First-principles data

formula, symmetry, system, theory, remark, surface energy per unit area [J m-2]
Heusler MnCo₂Si, Fm-3m, "(110) surface, film 5.9 angstroms in thickness", PBE, doubtful: it includes the strain energy of another functional's geometry, 2.1